Calculated properties

Q: What does r2SCAN give for tetragonal TiPd₅Cu₄ [P4/mmm]?
A: The mean atomic volume is 13.7 Å3/atom.

Q: What does r2SCAN give for orthorhombic Y₃Rh₇P₂ [Cmmm]?
A: The mean atomic volume is 16.8 Å3/atom.

Q: What does r2SCAN give for tetragonal MnCu₅Ge₂ [P4/mmm]?
A: The mean atomic volume is 12.8 Å3/atom.

Q: What does r2SCAN give for monoclinic ordered Ta₀.₅Nb₁.₅Se [C2/m]?
A: The mean atomic volume is 18.7 Å3/atom.